First-principles data

1. BaNdInO4 (P21/c), (100) surface, ending in O over Ba: r2SCAN E_surf 1.2 J/m2
2. LaPdGa6 (P4/mmm), (001) surface, ending in half a plane of La over Ga: r2SCAN WF 3.3 eV